First-principles data

r2SCAN+rVV10 run on adsorbate-free Ru(0001), C atom (in CH3; bonded to 3 H, and to 3 Ru of the surface) of the adsorbed product of the step NMe2* → NMe* + CH3* (earlier: NMe2 is adsorbed alone), coverage 0.99 per nm² (remark: the product may have lower forms) finished: shortest C–H bond length = 1.11 Å, maximum bond distance r_max(C–H) = 1.12 Å, closest C–Ru contact distance to the surface = 2.27 Å, d_max(C–Ru_surf) = 2.30 Å, z − z(top heavy atom of the adsorbate-free surface) = 1.7 Å
r2SCAN (VASP) run on cubic Si (Fd-3m), Si-site Bi at the (111) ESF, charge +1 finished: Q_Bader(Bi), site nearest the fault plane = -0.3 e, minimum Bi–Si separation for the site nearest the fault plane = 2.614 Å, distance of the Bi atom from its nominal position when occupying the site nearest the fault plane = 0.01 Å, Q_Bader(Bi), far from the fault = -0.3 e, smallest bismuth–silicon separation well away from the fault = 2.620 Å, off-site shift Δr(Bi) at a site remote from the fault = 0.00 Å
DFT-r2SCAN run on the (114)[1-10] symmetric tilt grain boundary in θ-CuAl2 finished: maximum interstitial hole radius (hole center to nearest nucleus) = 2.12 Å
HISS run on N vacancy near the interface of SiO₂ on Si₃N₄, 0.3 Å into the amorphous Si3N4 from interface 2, at a site bonded to 3 Si (remark: one site in one model; shallow levels aren't counted) finished: q(EF = E_VBM), a-Si₃N₄ = 1 e, stable charge state at the CBM of amorphous Si₃N₄ = -1 e